* tetragonal Cs2Sr2PBi (P4mm): AM05 calculated band gap 0.94 eV
* monoclinic SrPbZnO2ICl (Cm): HISS+SOC calculated band gap 3.46 eV
* orthorhombic V2B3 (Cmcm): HSE06 calculated band gap 0.00 eV
* triclinic CsSiS3 (P-1), lattice parameters set to CsSiSe3 values: HISS+SOC calculated band gap 4.15 eV
* tetragonal LaFeC (P4/nmm): HSE06 calculated band gap 0.00 eV
* rhombohedral LaHI2 (R3m): M08-SO calculated band gap 6.24 eV
* tetragonal ordered Sn0.1Ge0.3Si0.6 (I-4m2), -1% uniaxial deformation along [110]: LDA calculated band gap 0.22 eV
* tetragonal CaCuTeF (P4/nmm), +1.5% equibiaxial strain in (001), other strain components zero: GW (G0W0 from HSE06) calculated band gap 2.69 eV
* tetragonal W2IrCu (I4/mmm): HSE12s calculated band gap 0.00 eV
* monoclinic Li2CdSnTe3Se (Cm): AM05 calculated band gap 0.77 eV
* monoclinic Ba2CaSnSe3S (Pm): PBEsol calculated band gap 1.34 eV
* Mg2SiGeBi4 (I-4), on the lattice of Mg2SiGeSb4: HSE06 calculated band gap 0.29 eV